compound & case & theory & remark & NQCC C_Q for ¹⁷O [MHz] \\
\hline
non-crystalline InGaZnO$_4$ & O atom (bonded to 3 In and 1 Zn; 3.36 Å from the defect) at interstitial H (charge +1; as a hydroxyl; nearest metals Ga at 2.4 Å, Ga at 2.6 Å, In at 2.7 Å, In at 2.8 Å and In at 2.8 Å) & HSE06 on r2SCAN geometries & such values missed their lab check; a learned potential made the glass & 3.89 \\
amorphous phase of In-Ga-Zn-O with 1:3:2 cation stoichiometry & O atom (bonded to 1 In and 2 Zn; 2.91 Å from the defect) at interstitial H (charge -1; as H on metal; nearest metals Zn at 1.7 Å, Zn at 2.1 Å, Ga at 2.5 Å, In at 3.2 Å and Zn at 3.4 Å) & HSE06 on r2SCAN geometries & such values missed their lab check; a learned potential made the glass; usually not the lowest form at this charge & 5.74 \\